Formula, Space group, Theory, G-modulus [GPa], Young modulus [GPa]
RhNi3Y4, Pmm2, r2SCAN, 26, 71